First-principles data

formula, symmetry, method, result
tetragonal Mg3Pt2Au, P4/mmm, DFT-r2SCAN, nearest-neighbour Mg–Pt distance 2.72 Å; nearest-neighbour Mg–Au distance 2.85 Å
ScRhPtAu, Pmmm, DFT-r2SCAN, nearest-neighbour Pt–Au distance 2.80 Å; nearest-neighbour Sc–Rh distance 2.80 Å
monoclinic SrPt2InSb, P21/m, DFT-r2SCAN, nearest-neighbour Pt–Sb distance 2.61 Å; nearest-neighbour Pt–In distance 2.73 Å; nearest-neighbour Sr–Pt distance 3.20 Å
RaCrP2O7, P-1, r2SCAN+U, nearest-neighbour P–O distance 1.49 Å; nearest-neighbour Cr–O distance 2.02 Å; nearest-neighbour Ra–O distance 2.80 Å
orthorhombic KNaMgH4, Cmcm, DFT-r2SCAN, nearest-neighbour Mg–H distance 1.94 Å; nearest-neighbour Na–H distance 2.55 Å; nearest-neighbour K–H distance 2.58 Å
rhombohedral AuSb2Te, R-3m, r2SCAN+rVV10, nearest-neighbour Au–Sb distance 2.81 Å; nearest-neighbour Sb–Te distance 3.15 Å
orthorhombic AcMnO2S, Cmcm, DFT-r2SCAN, nearest-neighbour Mn–O distance 1.89 Å; nearest-neighbour Ac–O distance 2.63 Å; nearest-neighbour Mn–S distance 2.72 Å
tetragonal Y2Ni2Pt5Al, P4/mbm, DFT-r2SCAN, nearest-neighbour Ni–Pt distance 2.51 Å; nearest-neighbour Y–Ni distance 2.62 Å; nearest-neighbour Pt–Al distance 2.76 Å
tetragonal Pd9CuIn2, P4/mmm, DFT-r2SCAN, nearest-neighbour Pd–Cu distance 2.69 Å; dNN(Pd–Pd) 2.69 Å; nearest-neighbour Pd–In distance 2.80 Å
monoclinic Lu4N2S3, C2/m, DFT-r2SCAN, nearest-neighbour Lu–N distance 2.10 Å; nearest-neighbour Lu–S distance 2.65 Å
BaAu4Al, C2/m, DFT-r2SCAN, nearest-neighbour Au–Al distance 2.48 Å; nearest-neighbour Ba–Au distance 3.34 Å
monoclinic Y2Cr2Ge2C, C2/m, DFT-r2SCAN, nearest-neighbour Cr–C distance 1.91 Å; nearest-neighbour Cr–Ge distance 2.52 Å; nearest-neighbour Y–C distance 2.62 Å